Q: What does r2SCAN+U give for Mn1 O4 V1 in C2/c (temperature: 300)?
A: The r2SCAN+U BTE 4ph share of heat-carrying phonon scattering at T = 300 K is 6.5 % and the Λ<sub>50</sub> (r2SCAN+U phonon BTE, 300 K) is 31.6 nm.

Task: estimate the r2SCAN+rVV10 result for stannite copper cadmium tin selenide.
Answer: formation energy -0.43 eV per atom

Q: What does HSE give for WSiO5 in C2/c?
A: The volume per atom is 12.8 Å^3/atom.

Q: What does r²SCAN give for Cu2 Mg1 Sm2 in P4/mbm?
A: The volume per atom is 22.4 Å^3/atom.

Q: What does r²SCAN give for Al3 Mn1 Ni4 in R-3m?
A: The percentage of the positive CTE contribution offset by negative-Grüneisen modes at 300 K (r2SCAN) is 0.00 %, the r2SCAN full-QHA average linear CTE at 300 K is 11.7 ppm/K and the absolute deviation of the average CLTE at 300 K from 21 × 10⁻⁶/K, calculated with r²SCAN is 9.9 ppm/K.

Q: What does r2SCAN+U give for Na<sub>4</sub>Fe(As<sub>3</sub>O<sub>9</sub>)<sub>2</sub>·4H<sub>2</sub>O in P-1 (remark: the magnetic order is undecided)?
A: The total magnetic moment per atom is 0.10 μB per atom.

Q: What does r2SCAN+rVV10 give for the (11-22) surface of Sn3 Ti5 in P6<sub>3</sub>/mcm?
A: The vacuum work function is 4.10 eV.

Task: estimate the r²SCAN result for YAl in Pm-3m.
Answer: volume per atom 23.4 Å^3/atom

Q: What does r²SCAN give for ZnBeSe2 in P-4m2?
A: The volume per atom is 19.9 Å^3/atom.

Task: estimate the r2SCAN with the coupling to phonons result for NbVB4 in P6/mmm.
Answer: linear specific heat coefficient at the r2SCAN level 7.88 mJ/(mol K²)

Q: What does r²SCAN give for ScAl7N8 in Cm?
A: The G is 109 GPa and the tensile modulus is 276 GPa.

Task: estimate the r²SCAN result for the (111) surface of NbWB3 in Cmcm.
Answer: surface energy γ 2.28 J/m^2

Task: estimate the r²SCAN result for ZrCu2Al5 in I4/mmm.
Answer: volume per atom 15.0 Å^3/atom

Q: What does r²SCAN give for In1 O4 Pd2 in I4<sub>1</sub>/a?
A: The formation energy is -1.02 eV per atom.

Task: estimate the r2SCAN+DMFT at 600 K with no U on the anions, paramagnetic, from the conductivity under 0.5 eV result for B1 N2 Ti4 in Cmcm.
Answer: DMFT plasma energy from the partial conductivity sum rule with a cutoff of 0.5 eV 3.63 eV

Task: estimate the HSE06, on the structure from r2SCAN result for Ag1 Ca3 F20 Hf3 in P6<sub>3</sub>/m.
Answer: electronic part of the relative permittivity (ε<sub>el</sub>) 2.35